DFT results

When the reaction CN* → C* + N* on W(110) is calculated with r2SCAN+rVV10//rev-vdW-DF2 (remark: the same calculation in rev-vdW-DF2 missed its lab check), the activation barrier relative to the adsorbed reactant is 1.57 eV.

When the reaction HfI4 → HfI3* + I* on amorphous TiO2 film surface with an areal OH density of 4.1/nm² (1.46 nm² supercell) is calculated with rev-vdW-DF2//r2SCAN+rVV10 (remark: not checked against measurements; one patch of a glass that a learned potential made; other bonds change too), the energy change of reaction from isolated reactants to adsorbed products is -1.34 eV.

We ran RPBE//rev-vdW-DF2 on SiH2CH3* → SiHCH3* + H* on the Si-terminated Mo5Si3(110) surface (remark: not checked against measurements) and found that its ΔE_r (each adsorbed species calculated separately) is -0.03 eV.

We ran RPBE//rev-vdW-DF2 on cyclic CH2CH2CH2CH2CH2CH2CHCH adsorbed on the Rh(211) surface (remark: the same calculation in rev-vdW-DF2 missed its lab check on binding energies) and found that its Gibbs free energy change on adsorption (harmonic) at 200 °C and 10 Pa is 0.55 eV, its Gibbs free energy change on adsorption (harmonic) at 300 °C and 10 Pa is 0.83 eV and its Gibbs free energy change on adsorption (harmonic) at 400 °C and 10 Pa is 1.11 eV.

When Cd on Al's site in wurtzite AlN in P63mc (in its lowest form at each charge) is calculated with DFT-r2SCAN (remark: not checked against measurements), the lowest eigenvalue of the elastic dipole tensor in charge state +1, with the Fermi level at the VBM (positive for lattice expansion) is 8.0 eV, the elastic dipole tensor, middle principal component, q = +1, E_F at VBM, positive if the defect expands the lattice is 13.9 eV and the maximum eigenvalue of the elastic dipole tensor P_ij for q = +1 and E_F = E_VBM (positive = expansive) is 17.0 eV.

When an O atom (bonded to 1 In, 1 Ga and 1 Zn; 3.53 Å from the defect) at interstitial H (charge -1; as H on metal; nearest metals Zn at 1.6 Å, Zn at 1.7 Å, In at 3.3 Å, Zn at 3.4 Å and Zn at 3.4 Å) in amorphous InGaZnO4 of low density (5.24 g/cm³) is calculated with DFT-r2SCAN (remark: such values missed their lab check; a learned potential made the glass; usually not the lowest form at this charge), the nuclear quadrupole coupling constant C_Q of ¹⁷O is 5.28 MHz and the EFG tensor asymmetry is 0.53.

When interstitial hydrogen near the interface between amorphous HfO2 and monolayer MoS2 (0.3 Å into the monolayer MoS2 from interface 1, bonded to 1 O at charge +1, bonded to 1 Hf at charge -1) is calculated with HISS (remark: one site in one model; one charge is only metastable; its depth differs with its charge; the same calculation in HSE06 missed its lab check), the CTL (+1/-1) referenced to the VBM of single-layer MoS2 is 2.91 eV.

We ran DFT-r2SCAN on Cl substituting for Co at the coincidence interface of Si-terminated CoSi2(111) with Ta-terminated WC-type TaN(0001) (substituting on the most compressed Co site, one solute atom per 0.86 nm², matched at 7:12 surface cells, rotated by 10.9°, TaN strained by -2.2% and -2.2%) (remark: not checked against measurements; an idealized interface, with no sites tried inside the TaN) and found that its energy change on moving the solute from a substitutional site in bulk CoSi2 to the segregation site is 0.60 eV.

When Sc3GaC in Pm-3m (r2SCAN structure) is calculated with r2SCAN with spin–orbit coupling + Boltzmann transport with a constant relaxation time (remark: the same calculation in r2SCAN missed its lab check on Hall coefficients for a constant mean free path; its Fermi surface is small, so slight doping could change this greatly), the ordinary Hall coefficient for ω_cτ ≪ 1 at 295 K (R_H < 0 for electrons) is -224 ×10⁻¹⁰ m³/C.

We ran ωB97M-V/C-PCM//B3LYP-D4 on the reaction of SiF3-N(SiH3)2 (SiN cluster model) with liquid water to break the Si-N bond (competing associative path, not the lowest found, 3 extra explicit waters, pure water) (remark: this method missed its lab check; ωB97M-V's Si-N barriers are far below those from measured etch rates) and found that its largest free energy barrier at 25 °C measured from the reactants or any preceding minimum is 42.5 kJ mol⁻¹.

We ran scalar-relativistic r2SCAN on an isolated neutral He–W atom pair (spin-polarized (unrestricted), lowest state found) and found that its ⟨S²⟩ at 0.35 Å is 6.03, its ⟨S²⟩ at 0.4 Å is 6.03, its ⟨S²⟩ at 0.45 Å is 6.03, its ⟨S²⟩ at 0.5 Å is 6.03, its ⟨S²⟩ at 0.6 Å is 2.22 and its ⟨S²⟩ at 0.7 Å is 2.20.

We ran DFT-r2SCAN on In-doped wurtzite AlN with In on 25% of cation sites (stress-free, single Al36In12N48 special quasirandom structure, collective polarization reversal through the hexagonal-BN-like intermediate) (remark: not checked against measurements) and found that its barrier height for polarization switching is 340.5 meV per formula unit, its total energy change on polarization reversal with the dopant configuration frozen is 1.3 meV per formula unit and its spontaneous polarisation along c, taken as half the switched charge is 127.3 μC cm⁻².

We ran transition-state theory on ωB97M-V//r2SCAN+rVV10 on the reaction C4H12NOSi* + H2O → C4H13NOSi + OH* at a full inhibitor layer of bis(dimethylamino)dimethylsilane (bound by SiMe2(NMe2)2 + H* → SiC4H12N* + C2H7N; 2.3 per nm²) on hydroxylated monoclinic ZrO2(-111), with 4.5 bridging OH per nm² (1.33 nm² cell, gas at 10 Pa) (remark: r2SCAN+rVV10 missed its lab check on layers' densities and losses; a higher saddle may lie on the way) and found that its Arrhenius E_a of the reaction from the adsorbed state at 250 °C is 1.60 eV, its lg(k/s⁻¹) for the reaction starting from the adsorbed state, 250 °C is -2.7, its log10 of the reverse rate constant in s⁻¹ at 250 °C is 3.2 and its log10 of the probability of reaction per gas-surface collision at 250 °C is -10.1.

We ran r2SCAN+rVV10//rev-vdW-DF2 on the elementary step SiH2F2* → SiH2F* + F* on Si-terminated MoSi2(10-11) (hexagonal phase) (remark: the same calculation in rev-vdW-DF2 missed its lab check) and found that its activation barrier relative to the adsorbed reactant is 0.76 eV and its saddle-point energy with respect to the gaseous reactant is 0.50 eV.

We ran r2SCAN+rVV10 on Pca2₁ ZrO2 with 6.25% Ti on the cation sites (biaxially strained (+3%) (001) film, single Zr30Ti2O64 SQS, coherent polarization reversal, O-crossing path through Pbcm (cation planes traversed)) (remark: not checked against measurements) and found that its barrier height for polarization switching is 155.8 meV per formula unit, its total energy change on polarization reversal with the dopant configuration frozen is 0.2 meV per formula unit and its spontaneous polarisation along c, taken as half the switched charge is 78.9 μC cm⁻².

We ran r2SCAN on r2SCAN+rVV10 geometries on the reaction Si-Si + HCl → Si-Cl + H-Si of one molecule with one Si-Si bond in hydrogenated amorphous silicon-carbon alloy (a-SiC:H) with 42 at.% H (model composition Si40C44H60) (Si–Si scission at a site chosen as representative, 2.39 Å bond, target Si bound to 1 H, 2 C and 1 Si, leaving-group Si to 2 C and 2 Si at 95°, 115° and 130° to the cleaved bond) (remark: the same calculation in r2SCAN+rVV10 missed its lab check on reaction energies; the glass is a bond-switching model) and found that its reaction energy ΔE referenced to the isolated molecule and the bare glass, negative if favorable is 0.61 eV.